| crystal | case | method | remark | log10[r$_{uptake}$(bare Si)/r$_{uptake}$(Si$_2$N$_2$O)] at 400 °C |
|---|---|---|---|---|
| bare Si(100), with buckled dimers (p(2×2)) versus amorphous Si2N2O with 1.7 NH2, 3.4 OH and 3.4 NH per nm² | initial uptake of B2H6 with no inhibitor, 10 Pa precursor partial pressure | transition-state theory on r²SCAN+rVV10 (no better than guessing on published processes) | this method missed its lab check on sticking probabilities; first steps on ideal surfaces, not a film's selectivity; one patch of a glass that a learned potential made; the slab has a lower form; this approach missed its lab check on selectivity; uptake on Si2N2O may be too low; uptake on bare Si may be too low | 5.4 |